First-principles data

formula & symmetry & case & method & remark & result \\
\hline
Er-doped polar orthorhombic Hf0.5Zr0.5O2 (Pca2₁) with Er on 12.5% of cation sites and charge-compensating vacancies on 3.12% of O sites & - & stress-free, one quasi-random Hf14Zr14Er4O62 cell, single domain, axis 1 the long one and 3 along the polarization as counted from fluorite & DFT-LDA & not checked against measurements & elastic constant C11 354 GPa; elastic constant C22 395 GPa; elastic constant C33 397 GPa; elastic constant C23 143 GPa; elastic constant C13 133 GPa; elastic constant C12 161 GPa \\
GaP(110) clean surface & - & reaction Si (adatom) + Ga (top layer) → Si (top layer) + Ga (adatom) (an adatom's exchange into the top layer), 1.25 nm² cell & RPBE//r2SCAN+rVV10 & not checked against measurements & energy change of the reaction -1.17 eV \\
a-Al2O3 (7.2 OH/nm²) & - & reaction [C2H3O2]* + MoCp2H2 → H* + [C2H3O2]MoH(C5H5)2* (MoCp2H2 = bis(cyclopentadienyl)dihydridomolybdenum) at a full inhibitor layer of acetic acid (bound by AcOH + OH* → C2H3O2* + H2O; 5.4 per nm²), less one molecule per cell,, 1.11 nm² cell & HSE06-D3(BJ)//r2SCAN+rVV10 & not checked against measurements; one patch of a glass that a learned potential made; the reference layer relaxed to a lower form; the slab has a lower form & E(adsorbed products) − E(separated reactants) 1.20 eV \\
Sc-doped anatase TiO2 with 2 Sc substituting for Ti and 1 oxygen vacancy per 12 formula units & - & lowest arrangement found, stress-free, space group P1, the ideal anatase cell's axes a ≤ b & DFT-LDA & not checked against measurements & lattice parameter a 3.734 angstrom; b 3.820 angstrom; unit cell parameter c 9.721 angstrom; cell volume divided by the number of formula units 34.66 Å3; largest departure of a unit-cell angle from 90° 0.7 degrees \\
aqueous cleavage of the Sb-O bond of Sb(OH)2-OSb(OH)2 (a cluster model of the native oxide of a III-V compound of Sb) by water & - & 3 further explicit waters, in pure water, associative path & PBE0-D3(BJ)/SMD//B3LYP-D4 & this method missed its lab check; in ωB97M-V/SMD it lies below a neighboring minimum, so is no barrier from that side & Gibbs free energy change from the isolated reactants to the second transition state (hydrogen transfer) at 25 °C 54.2 kJ mol⁻¹ \\
β-Ga2O3 & C2/m & Mg on Ga's site next to interstitial Ga, charge +2, on the Ga site with 4 O at 1.84 to 1.87 Å and the Ga site with 6 O at 1.94 to 2.07 Å & r2SCAN meta-GGA & - & atoms-in-molecules (AIM) charge of one oxygen atom 0.9 Å from the defect's center -1.33 e; atoms-in-molecules (AIM) charge of one gallium atom 1.1 Å from the defect's center 1.83 e; atoms-in-molecules (AIM) charge of one gallium atom 2.0 Å from the defect's center 1.94 e; O Bader charge averaged over 2 atoms of the type with the lower signed value among 2 types 2.4 Å from the defect center -1.33 e; Bader charge on a single O atom at 2.4 Å from the defect centre, the higher of 2 distinct values there -1.27 e; average Bader charge of 2 O atoms 2.7 Å from the defect center -1.29 e \\
SiF2N(CH3)2* → N(CH3)2* + SiF2* step on the Si-terminated PtSi(011) surface, indexed with b < a < c & - & - & harmonic transition-state theory on rev-vdW-DF2 & this method missed its lab check on barriers & 200 °C forward rate constant, log10(k/s⁻¹) 6.7; 300 °C forward rate constant, log10(k/s⁻¹) 7.9; 400 °C forward rate constant, log10(k/s⁻¹) 8.7; 300 °C reverse rate constant per site at unit coverages, log10(k/s⁻¹) 7.8 \\
conversion of MoO2Cl2* and H* into MoO2Cl* and HCl* over the silicon-terminated (10-11) facet of hexagonal MoSi2 & - & - & optB88-vdW//rev-vdW-DF2 & the same calculation in rev-vdW-DF2 missed its lab check; the saddle is only one stage's, and another may be higher; DFT didn't follow the whole path & ETS − EIS, with the reactants adsorbed separately as the initial state 1.40 eV \\
polar orthorhombic ZrO2 & - & lead substituting for zirconium & r2SCAN meta-GGA & - & shortest Pb–O bond length, q = 0 2.08 angstrom; distance of the Pb atom from the lattice site, charge 0 0.05 angstrom \\
Si(100)-2×1:H, with a single H on every dimer atom & - & reaction Si-H* + MoOF4 → Si-F* + MoHOF3, 1.18 nm² cell & optB88-vdW//r2SCAN+rVV10 & r2SCAN+rVV10 missed its lab check on barriers; an electron probably moves on adsorption & activation barrier from the adsorbed state 0.82 eV \\
a regular In-O bond near the interface of amorphous Al2O3 on amorphous InGaZnO4 & - & 3.3 Å into the amorphous InGaZnO4 from interface 2, total charge 0, reaction: In-O + H2 → In-H + H-O & HSE06 hybrid DFT & one path at one site in one model; may include a change elsewhere in the stack; the products have a lower arrangement; not checked against measurements & ΔEFS vs. neutral site + H2(g) 1.02 eV \\
reaction NbBr5(g) + 2 SiCl4(g) + 13/2 H2(g) → NbSi2(s) + 5 HBr(g) + 8 HCl(g) & - & - & ωB97M-V with measured sublimation enthalpies and rev-vdW-DF2's formation energy of the solid & this method missed its lab check & ΔH_298K for the reaction 6.58 eV \\
the aqueous oxidation of the Si-Sn bond of SiF3-SnH3 (a cluster model of SiGeSn) by HO2⁻ & - & 3 further explicit waters, etchant at 1 mol/L, multistep oxidation & ωB97M-V/SMD//B3LYP-D4 & this method missed its lab check; B3LYP-D4 and ωB97M-V disagree, so the saddle may be misplaced & gas-phase electronic energy term in the Gibbs free energy barrier ΔG‡ at 25 °C 79.3 kJ mol⁻¹; solvation contribution to the Gibbs free energy of activation (implicit solvent, 25 °C) -22.6 kJ mol⁻¹; zero-point energy contribution to the Gibbs free energy of activation at 25 °C -9.0 kJ mol⁻¹; thermal correction to ΔH‡ at 25 °C (ZPE not included) 4.7 kJ mol⁻¹; entropic component of the activation free energy (−TΔS, 25 °C) -8.0 kJ mol⁻¹ \\
a-InGaZnO4 (cooling rate 270 K/ps) & - & O atom (bonded to 3 Ga and 1 Zn; to 3 Ga without the defect; 2.63 Å from the defect) at interstitial H (charge -1; as H on metal; nearest metals Ga at 1.7 Å, In at 2.3 Å, Ga at 2.5 Å, Ga at 2.6 Å and Zn at 3.1 Å) & LAK on r2SCAN geometries & such values missed their lab check; a learned potential made the glass; usually not the lowest form at this charge & oxygen-17 quadrupolar coupling C_Q 4.29 MHz \\
gas-phase reaction MnCp(CO)2(thf) → MnCp(CO)(thf) + CO & - & thf: tetrahydrofuran & a collision-limit estimate on PBE0-D3(BJ) & not checked against measurements; a ground state's spin is unsure & log10(k∞,max/s⁻¹) at 200 °C 6.4; log10(k∞,max/s⁻¹) at 300 °C 8.9; log10(k∞,max/s⁻¹) at 400 °C 10.6 \\
hydroxylated (001) face of monoclinic-phase HfO2 bearing 7.6 bridging OH groups per square nanometer & - & Si atom (in C3H9Si; bonded to 3 C, and to O of the surface) of reacted SiMe3Cl (split into C3H9Si (on O) and Cl (on Hf)), coverage 0.95 per nm² & r2SCAN+rVV10 & other products may be lower & smallest bond length d(Si–C) 1.87 angstrom; longest Si–C bond length 1.88 angstrom; length of the Si-O bond to the substrate 1.71 angstrom; height relative to the topmost heavy atom of the surface before adsorption 1.6 angstrom \\
formation of cyclo[CCH(O)CH2CH2CCHCH2CH2]* and H* from cyclo[CCH2CH2CH(O)CHCH2CH2CH]* on the Ru(0001) facet & - & - & r2SCAN+rVV10//rev-vdW-DF2 & not checked against measurements & surface reaction energy ΔE, each adsorbate in its own cell -0.15 eV \\
centrosymmetric orthorhombic (Pbcn) Hf0.5Zr0.5O2 with Sc dopants on 6.25% of the metal sites and dopant-compensating vacancies on 1.56% of the O sites & - & stress-free, one quasi-random Hf15Zr15Sc2O63 cell & HSE06 on r2SCAN+rVV10 geometries & not checked against measurements & calculated band gap Eg (counting any defect levels) 5.35 eV \\
Ta(NH3)Br_ad on N-term. ε-TaN(10-11) & - & - & rev-vdW-DF2 & - & Bader charge on the adsorbate (net) 0.84 e; work-function difference between the surface with and without the adsorbate, one adsorbate per 1.12 nm² -0.60 eV; upper end of the adsorbate's harmonic vibrational spectrum 3428 cm^-1 \\
the gas-phase dissociative electron attachment e⁻ + Ru(CO)(CNMe) → Ru(CO) + CNMe⁻ (as loosely held pieces) & - & CNMe: methyl isocyanide & r2SCAN-D4//ωB97X-D3(BJ) & not checked against measurements; a ground state's spin is unsure & thermochemical threshold at 0 K 2.16 eV \\
CsHg2 & Imma & r2SCAN structure, axes a < b < c & r2SCAN + Boltzmann transport with a constant relaxation time & this method missed its lab check on Hall coefficients for a constant mean free path; a component's sign depends on the scattering that is assumed & ordinary Hall effect (OHE) coefficient in a weak a-axis magnetic field at 295 K (negative for electrons) -7.27 ×10⁻¹⁰ m³/C; ordinary low-field Hall coefficient RH for B ∥ b at 295 K (negative for electrons) -7.95 ×10⁻¹⁰ m³/C; ordinary Hall resistivity per unit field ρH/B at 295 K for weak B along c (negative for electron-like conduction) -2.85 ×10⁻¹⁰ m³/C; directional mean of the ordinary Hall coefficient for ωcτ ≪ 1 at 295 K (RH < 0 for electrons) -6.02 ×10⁻¹⁰ m³/C \\
acid hydrolysis of the Si–C bond in Si(OH)2F-CH2SiH3 (a cluster model of SiC or SiCO) by H3O⁺ in aqueous solution & - & 3 further explicit waters, etchant at 1 mol/L, direct path with no adduct & ωB97M-V/SMD//B3LYP-D4 & this method missed its lab check; no saddle was found, so a constrained structure stands in for it; probably too high, as the hydronium must stay beside the bond & electronic energy of the second transition state relative to the separated reactants (Si-O forms, Si-C breaks and H transfer) 111.9 kJ/mol \\
hydroxylated (101) surface of α-cristobalite SiO2, initially with 4.9 single silanol groups nm⁻², after adsorbing 4.9 HCl nm⁻² & - & 1.63 nm² cell & r2SCAN+rVV10 & from a provisional projection & mean ICOHP per Cl–H bond, added Cl with 1 H neighbours -6.91 eV; mean Cl-H bond order (ICOBI) for added Cl bonded to 1 H 0.76 \\
aqueous [Ni(C3H3O4)(H2O)4]⁺ & - & octahedral, triplet, ligand bound by 2 carboxyl O, protonated at carboxyl O; ligand, in any protonation state: malonate & B3LYP-D4/C-PCM with 12 explicit outer waters & - & mean length of the Ni–O bonds to the ligand's carboxyl donors 2.056 angstrom; ⟨r(Ni–OH2)⟩ 2.099 angstrom; total number of HBs donated to the outer solvating waters 9; H-bond count with outer waters (solute as acceptor) 4 \\